compound & space group & theory & remark & formation energy [eV/atom] \\
\hline
HfCo2P2 & I4/mmm & HSE & doubtful: it includes the strain energy of another functional's geometry & -0.8 \\